DFT results

formula  space group  system  functional  remark  result
monoclinic ZrO2  P21/c  Re on Zr's site, in its lowest form at each charge  DD-r²SCAN  the supercell may bias an open shell's anisotropy; not checked against measurements  P$_{min}$ (q = 0), lowest principal value of the elastic dipole tensor P$_{ij}$ (P > 0 for expansion) -8.5 eV; middle principal value of the elastic dipole tensor P$_{ij}$ at q = 0 (positive = expands the crystal) -0.5 eV; largest principal value of the elastic dipole tensor in charge state 0 (positive for lattice expansion) 3.8 eV
alpha-Al2O3  R-3c  Gd on Al's site, neutral, averaged over directions  HSE06 (partly with r²SCAN force constants) + T-matrix and Boltzmann transport  the same calculation in r2SCAN missed its lab check; may not be converged in the phonon mesh  lattice thermal conductivity at 300 K for a defect concentration of 1 × 10¹⁷ cm⁻³ 37.3 W/m-K; κ$_{ph}$ (T = 300 K, n$_{def}$ = 1 × 10¹⁸ cm⁻³) 36.9 W/m-K; 300 K lattice thermal conductivity at a defect density of 1E19 cm-3 34.3 W/m-K; lattice heat conductivity for 1 × 10²⁰ defects per cubic centimetre at 300 K 24.2 W/m-K; κ$_{ph}$ (T = 300 K, n$_{def}$ = 1 × 10²¹ cm⁻³) 9.82 W/m-K
beta-gallia  C2/m  platinum substituting for gallium, Ga site with O coordination number 6 and average bond distance 2.00 Å, supercell moment 1 μB for charge 0, 0 μB for charge -1  DD-r²SCAN  -  ΔQ in the one-dimensional configuration coordinate diagram (0/-1) 2.92 amu^½ Å; largest shift in atomic position between the relaxed 0 and -1 charge states 0.45 Å
O-precovered Ru(0001) (0.25 ML, hcp sites, 2×2)  -  S atom (in F3S; bonded to 3 F, and to Ru of the surface) of reacted SF4 (split into F3S (on Ru) and F (on Ru)), θ = 0.99 nm⁻²  r²SCAN ΔSCF on r²SCAN+rVV10 geometries  its lab check passed, but had no case like this; other products may be lower  Fermi-referenced S 2p3/2 XPS binding energy calibrated to a single measured peak 167.16 eV
an O vacancy in amorphous In-Zn oxide (In:Zn = 1:2)  -  156-atom sample no. 4, Fermi level at the conduction band minimum, against ½O2  HSE  a learned potential made the glass; not checked against measurements  ΔE$_f$ of the most stable configuration among the sites, q = +2 1.38 eV; ΔE$_f$ of the most stable configuration among the sites, q = 0 2.47 eV
amorphous HfO2 with 6.7 OH per nm²  -  O atom (bonded to C, and to 2 Hf of the surface) of intact adsorbed acetone, coverage 0.84 per nm²  HSE06 ΔSCF on r²SCAN+rVV10 geometries  its lab check passed, but had no case like this; one small patch, and a learned potential made the glass; a bond of the surface opens  O 1s XPS binding energy referred to the vacuum level of the surface before adsorption and calibrated to a single measured peak 535.80 eV; XPS chemical shift of O 1s from the substrate component 1.45 eV
OH-terminated amorphous SiO$_2$ (4.1 OH nm⁻²)  -  isopropoxodimethylaluminium adsorbed on a full inhibitor layer of (dimethylamino)trimethylsilane (bound by SiMe3(NMe2) + H* → SiC3H9* + C2H7N; 2.8 per nm²), slab cell with a surface area of 1.45 nm²  transition-state theory on rev-vdW-DF2//r²SCAN+rVV10  not checked against measurements; one patch of a glass that a learned potential made; the slab has a lower form; with estimated vibrations  common logarithm of k$_{des}$ in s⁻¹ for the molecularly adsorbed species leaving intact at 150 °C 12.7
interstitial C near the interface of SiO2 on the polar faces of 4H-SiC  -  0.7 Å into the 4H-SiC from interface 2, the C face, (000-1), of 4H-SiC against SiO2, bonded to 1 C + 3 Si at charge +2, bonded to 1 C + 1 H + 2 Si at charge -2  HSE  one site in one model; this method missed its lab check  vertical +2-to-+1 level measured from the valence band maximum of 4H-SiC 1.36 eV; E$_{relax}$ after vertical transition (+2 → +1) 0.82 eV; vertical +1-to-+2 level measured from the valence band maximum of 4H-SiC -0.01 eV; E$_{relax}$ after vertical transition (+1 → +2) 0.55 eV; ΔQ = (Σ m$_i$ ΔR_i²)^½ between charge states +2 and +1 1.8 amu^½ Å
B1 magnesium monoxide  -  cerium substituting for magnesium  DD-RSH-CAM  -  nearest-neighbour Ce–O distance, charge state +2 2.17 Å; Ce dopant offset from the lattice site at q = +2 0.00 Å; nearest-neighbour Ce–O distance, charge state +1 2.26 Å; Ce dopant offset from the lattice site at q = +1 0.00 Å; nearest-neighbour Ce–O distance, charge state 0 2.28 Å; Ce dopant offset from the lattice site at q = 0 0.00 Å
amorphous InGaZnO$_4$ (6.9 OH/nm²)  -  etch step *In + *OH + HI(g) → *In-I + H2O(g) (HI turning OH into H2O, with its I going to In), A = 1.16 nm² per surface cell  r²SCAN+rVV10  one patch of a glass that a learned potential made; the surface is metastable, as it has a lower form  zero-point energy contribution to the adsorption energy prior to reaction 0.04 eV; ΔZPE of reaction (separated reactants → separated products) 0.07 eV
amorphous In-Ga-Zn oxide (In:Ga:Zn = 3:1:1)  -  O atom (neighbours Ga at 1.83 Å (which has 3 O), In at 2.10 Å (6 O), In at 2.21 Å (5 O); 3.01 Å from the defect) at an O vacancy (charge +1; the missing O was bonded to 2 In, 1 Ga and 1 Zn; nearest metals Ga at 1.6 Å, In at 2.2 Å, In at 2.3 Å, Zn at 2.6 Å and Ga at 3.2 Å)  HSE06 on r²SCAN geometries  not checked against measurements; a learned potential made the glass; the structure isn't a minimum in HSE06; it may ionize in a larger cell; this form is never the stable one in HSE06  ¹⁷O isotropic hfcc -45.5 MHz; oxygen-17 principal hyperfine parameter A of smallest magnitude -36.8 MHz; principal ¹⁷O hyperfine coupling constant of intermediate magnitude -37.1 MHz; largest-magnitude principal value of the ¹⁷O hyperfine tensor -62.7 MHz
reaction Rh(cod)(Cp)* → Rh(cyclo[CH2CH2CHCHCH2CHCHCH])(Cp)* + H* on Rh(111) precovered with 5.1 H per nm²  -  1.57 nm² cell, cod: 1,5-cyclooctadiene  rev-vdW-DF2  this method missed its lab check on clean surfaces' barriers; any barrier to entering the layer is left out  TS energy vs. gas-phase reactant -0.66 eV
the gas-phase dissociative electron attachment e⁻ + GeH3Et → GeH3 + C2H5⁻  -  -  ωB97M-V//ωB97X-D3(BJ)  not checked against measurements  0 K thermochemical threshold energy 3.38 eV
H solute at the bcc Mo Σ5 (001) twist grain boundary  -  most stable interstitial site, solute coverage of 1 atom per 0.99 nm²  r²SCAN  this method missed its lab check  impurity segregation energy, bulk Mo interstitial site as zero (negative = exothermic segregation) -0.91 eV
interstitial F at an asymmetric Σ75 (3 $\bar{4}$ 0)/(2 $\bar{1}$1 10) GB in fcc Cu, 52.2°  -  number 9 of 62 candidate sites, most stable first, ranked by a machine-learned force field, solute areal density 1.04 nm⁻²  RPBE  not checked against measurements  segregation energy vs. lowest-energy bulk site in Cu (E$_{seg}$ < 0: bound) -0.81 eV
In-Ga-Zn oxide (amorphous, 2:1:2 metal atomic ratio)  -  O atom (neighbours Ga at 1.83 Å (which has 4 O), Ga at 1.86 Å (3 O), Zn at 1.93 Å (4 O); 2.71 Å from the defect) at an O vacancy (charge 0; the missing O was bonded to 3 In and 1 Ga; nearest metals Ga at 1.8 Å, In at 2.0 Å, In at 2.4 Å, In at 2.5 Å and Ga at 3.5 Å), broadened by 1 eV, energy scale aligned to the experimental peak of ZnO  r²SCAN with half a core hole  not checked against measurements; a learned potential made the glass  O K-edge absorption intensity at the top of peak 1 of 5 (as a cross section) 0.97 Mb; X-ray absorption cross-section σ at the 2nd of 5 O K-edge peaks 0.98 Mb; O K-edge absorption cross section at the 3rd of 5 peaks 0.79 Mb; cross section at the 4th of 5 maxima in the O K-edge XANES 0.66 Mb; cross section at the 5th of 5 maxima in the O K-edge XANES 0.52 Mb